{"formula": "F5 Fe1 Mn2 O1", "sg": "P-421m", "xc": "a study of an altermagnet's splitting in HSE06 (with r²SCAN+U's k-mesh correction)", "remark": "from a coarse k-mesh", "average altermagnetic spin splitting (HSE06) [eV]": 0.140}
{"formula": "SrReF6", "sg": "Fm-3m", "xc": "a test of r²SCAN's magnetic order (no splitting calculated)", "average altermagnetic spin splitting (HSE06) [eV]": 0.000}
{"formula": "Lu1 O4 Ru1", "sg": "P21/c", "xc": "a study of an altermagnet's splitting in HSE06 (with r²SCAN's k-mesh correction)", "remark": "from a coarse k-mesh", "average altermagnetic spin splitting (HSE06) [eV]": 0.036}
{"formula": "Cl10 Fe1 Mn4", "sg": "Pnnm", "xc": "a study of an altermagnet's splitting in HSE06 (with r²SCAN's k-mesh correction)", "remark": "from a coarse k-mesh", "average altermagnetic spin splitting (HSE06) [eV]": 0.082}